DFT results

According to PBEsol, Cu₂AuCl₃ [Cmc2₁] has a computed direct gap Eg,dir of 0.431 eV.

At the PET-OMat-S (machine-learned potential) level, AlCu₂Ni [Cmmm] (+1.5% biaxial strain in the (010) plane) shows a volume of 12.1 Å3/atom.

At the LDA level, MoWS₃Se [P3m1] (remark: doubtful: it includes the strain energy of another functional's geometry) shows a heat of formation of -1.03 eV atom⁻¹.

At the LDA level, PtPdSTe [Pmm2] shows an average vF of 3.136 10⁵ m/s.

According to PBEsol, CrN (chromium(III) nitride) [I4/mmm] (-0.5% biaxial strain in the (001) plane) has a computed band gap Eg of 0.00 eV.

According to PET-OMAD-S (machine-learned potential), wurtzite AlP [P63mc] (+2% uniaxial strain along [1-100], other dimensions held) (remark: without LO-TO splitting) has a highest optical phonon frequency at Γ of 422 1/cm.

According to PBE, TiSiO4 [Pnc2] (-2% biaxial strain in the (001) plane) has an orientationally averaged effective hole mass (harmonic average) of 1.692 mₑ, an E(ε) − E(0) of 13.01 meV/atom and a mean in-plane stress (negative in compression) of -10.94 GPa.

At the revPBE level, GeSi₆C₇ [R3m] shows an orientationally averaged effective hole mass (harmonic average) of 0.627 mₑ.